compound	space group	system	method	result	measured
Co2PtPd	Cmmm	AFM stacking of FM (001) layers	PBE	density 13.02 g/cm³; mean distance to the nearest neighbour 2.647 Å	-
TiReS4	P-6m2	-	rev-vdW-DF2	density 5.488 g/cm³; mean distance to the nearest neighbour 2.415 Å; lattice constant a 3.284 Å; lattice constant c 11.74 Å; mean distance from the Ti site to its 6 nearest neighbours 2.426 Å	-
NbCrN2	P-6m2	-	r2SCAN	density 7.458 g/cm³; mean distance to the nearest neighbour 2.110 Å; lattice constant a 2.863 Å; lattice constant c 5.424 Å; mean distance from the Cr site to its 6 nearest neighbours 2.081 Å	-
MgGeO3	C2/m	-	PBE	density 4.257 g/cm³; mean distance to the nearest neighbour 1.820 Å; lattice constant a 12.88 Å; lattice constant b 3.067 Å; lattice constant c 5.845 Å; β of the conventional cell 101.6 °	MgGeO3 (ilmenite, R-3): density = 4.97 g/cm³